Si: the Si(001) surface with 1 Cl, 1 P and 4 H added, structure 1c3c06 was studied in our DFT code (PBEsol), where its energy change from the start equals -0.09 eV.
PbHgTh$_{2}$N$_{2}$ [#99] was studied in DFT (r2SCAN), where its magnetic moment equals 0.00 μB/atom.
cubic (3C) SiC with gallium doping of 10^19 cm⁻³, grown at 2200 °C and anion share 1 was studied in HSE06 defect energies in mass action, where its log10 p (cm^-3) equals 18.20 and its thermodynamic supersaturation equals -0.328 eV.
NdThP3Se [P21/m] was studied in DFT-PBEsol, where its E$_{f}$ equals -1.30 eV per atom.
MoSe2, doped with 10^20 cm⁻³ Ta, grown at 1050 °C with anion share 0.3 was studied in VASP (PBEsol), where its log10 p (cm^-3) equals 20.00, its acceptor energy level equals 0.0840 eV, its log₁₀(solubility/cm⁻³) equals 21.15 and its thermodynamic supersaturation equals -0.696 eV.
Within VASP (PBE, initial state), a Si(O)–CH$_{2}$–Si dimer reconstruction with both ends of each dimer passivated by F is found to have a Si 2p core-level shift of the right atom of 0.59 eV.
Pt/Os(0001), 300 °C, 100 Pa was studied in our DFT code (PBE), where its minimum exchange energy with the second layer equals 0.94 eV, its barrier for the reaction of atomic oxygen with atomic hydrogen equals 0.79 eV and its activation energy for OH + H equals 0.36 eV.
BaPbSnF$_{6}$ [#129] was studied in r2SCAN+rVV10, where its ρ$_{calc}$ equals 6.32 g/cm^3, its decomposition energy (negative if stable) equals 8 meV atom⁻¹ and its E$_{coh}$ per atom equals 4.68 eV per atom.
Within DFT (r2SCAN), Pd$_{8}$Sb [#139] is found to have a magnetic moment of 0.00 μB/atom.
Within VASP (PBEsol), GaP, doped with 10^15.4 cm⁻³ Mg, grown at 700 °C with anion share 0.2 and 10^−2 bar of hydrogen, annealed at 500 °C is found to have a log10 p (cm^-3) of 15.40, a log₁₀(solubility/cm⁻³) of 18.17 and a thermodynamic supersaturation of -0.678 eV.
a (210)-oriented BaSrZr$_{2}$O$_{6}$ surface [#225] was studied in r2SCAN+rVV10, where its surface energy σ equals 1.60 J/m².
Within DFT (r2SCAN), HgAlP$_{3}$O$_{9}$ [#188] is found to have an E$_{f}$ of -2.28 eV per atom.
ZrTiSb [#139] was studied in DFT (r2SCAN), where its volume per atom equals 20.6 Å³/atom.
CdAl$_{2}$Te$_{4}$ [#121] was studied in r2SCAN with spin-orbit coupling, where its r2SCAN spin splitting at the valence band maximum equals 0.000 meV, its Rashba parameter at the VBM (r2SCAN) equals 0.01 eV Å, its conduction-band-edge spin splitting calculated with r²SCAN equals 4 meV, its r²SCAN conduction-band-edge Rashba constant equals 0.29 eV Å and its fraction of the CBM spin texture along a single axis (r2SCAN) equals 50 %.
EuNbF$_{6}$ [#2] was studied in DFT (r2SCAN) (remark: the magnetic order is undecided), where its magnetic moment equals 1.00 μB/atom.
Within r2SCAN+D4, AuOF [#19] is found to have a magnetic moment of 0.00 μB/atom.
AcGaGe [#119] was studied in DFT (r2SCAN), where its volume per atom equals 25.7 Å³/atom.
S incorporated on the Cl sublattice (S$_\text{Cl}$) in TlCdCl$_{3}$ [#62] was studied in r2SCAN+rVV10, against HSE06's band edges, where its position of the defect's donor level below E$_{CBM}$ equals 4.01 eV, its E$_{A}$ − E$_{V}$ equals 1.14 eV and its distance of the deepest charge transition level from the closer band edge equals 1.14 eV.
GaSb, doped with 10^20.21 cm⁻³ Zn, grown at 450 °C with anion share 0.6 was studied in VASP (PBEsol), where its log10 p (cm^-3) equals 20.21, its acceptor energy level equals 0.0105 eV, its log10 of the compensating charge concentration in cm⁻³ equals 13.85 and its thermodynamic supersaturation equals -0.222 eV.
NaB$_{2}$O$_{2}$N [#42] was studied in r2SCAN+rVV10, where its E$_{f}$ equals -1.78 eV per atom.
Within r2SCAN+rVV10, Cu2CdI4 [I-42m] is found to have a magnetic moment of 0.00 μB/atom.
V$_{2}$Si$_{2}$O$_{9}$ [#8] was studied in DFT (r2SCAN), where its electronic contribution to the dielectric constant from r2SCAN equals 2.53.
Within r2SCAN+D4, α-TiNBr is found to have a magnetic moment of 0.00 μB/atom.
CaBe2Ge2-type NdNi2As2 was studied in DFT-PBEsol, where its ρ$_{calc}$ equals 8.48 g/cm^3 and its DOS at E$_{F}$ equals 0.35 per eV per atom.
cubic GaN, doped with 10^16 cm⁻³ Mg, grown at 1100 °C with anion share 1 and 10^0 bar of hydrogen, annealed at 1000 °C was studied in VASP (PBEsol with hybrid band edges) (remark: hydrogen from H2 or its compound with the anion, whichever gives it the lower chemical potential), where its acceptor energy level equals 0.127 eV.
Within PBEsol against the same mixture, LiZn$_{2}$GaO$_{4}$ [#7] (compare: mixture) is found to have a ΔE vs. competing-phase mixture (PBEsol) of 1 meV atom⁻¹.
Ru$_{4}$AlSi$_{3}$ [#146] was studied in DFT (r2SCAN), where its ρ$_{calc}$ equals 8.14 g/cm^3, its decomposition energy (negative if stable) equals 74 meV atom⁻¹, its E$_{coh}$ per atom equals 6.00 eV per atom and its DOS at E$_{F}$ equals 0.32 per eV per atom.
GaAs doped to 10^17.3 cm⁻³ with magnesium and grown at 600 °C with the anion chemical potential a fraction 0 of the way from the anion-poor to the anion-rich limit was studied in VASP (PBEsol with hybrid band edges), where its log10 p (cm^-3) equals 17.27, its acceptor energy level equals 0.0203 eV, its log10 of the compensating charge concentration in cm⁻³ equals 14 and its thermodynamic supersaturation equals -0.104 eV.
CaTm2HfS6 [R3] was studied in a learned potential, on slabs that it relaxed and DFT didn't, where its weighted surface energy ⟨γ⟩ from the Wulff construction (slabs optimised with an ML potential, not with DFT) equals 0.80 J/m², its area fraction of the dominant facet family in the Wulff shape (MLIP-relaxed slabs, no DFT relaxation) equals 50 %, its Wulff shape flatness (MLIP-relaxed slabs, no DFT relaxation) equals 1.22, its elongation of the equilibrium crystal shape from slabs relaxed with a machine-learned potential rather than DFT equals 1 and its sphericity of the equilibrium crystal shape from slabs relaxed with a machine-learning potential rather than DFT equals 0.91.
Within RPBE harmonic vibrations, Ir(111)-supported Ir$_{3}$Os with an applied strain of +2% at 200 °C is found to have a frequency of the M–CO stretching mode for atop-bound CO of 489 cm-1 and an atop CO C-O stretch of 2013 cm-1.
Within DFT (r2SCAN), LaCu$_{5}$ [#63] is found to have an E$_{f}$ of -0.10 eV per atom. Experiment gives LaCu5 (P6/mmm) a formation enthalpy of -75.7 kJ/mol (298 K).
Within hybrid DFT (HSE06), NbO2Br [P21/m] is found to have a computed VBM–CBM gap of 2.75 eV.